Simulation summary

[PBE] ordered Ge0.4Si0.6 [R3m, no. 160]: length of lattice vector a = 3.949 Å, lattice constant c = 48.35 Å
[r2SCAN] CrSi2 [P6422], Sn substituting for Si, 1 in 18: length of lattice vector a = 4.418 Å, lattice constant c = 6.383 Å, doped-site bond distance d_avg, averaged over the 10 nearest neighbours = 2.605 Å, relative change in volume per atom = 3.422 %
[r2SCAN] ZnGaPS [R3m, no. 160], Se incorporated on the S sublattice, 1/7 substitution: length of lattice vector a = 3.845 Å, lattice constant c = 18.91 Å, doped-site bond distance d_avg, averaged over the 4 nearest neighbours = 2.455 Å, relative change in volume per atom = 1.038 %
[PBEsol] Si2C [Pm, no. 6]: length of lattice vector a = 6.833 Å, unit-cell edge length b = 2.832 Å, lattice constant c = 8.432 Å, mass density = 2.891 g/cm^3, ⟨d_NN⟩ = 1.899 Å, conventional-cell β = 106.3 degrees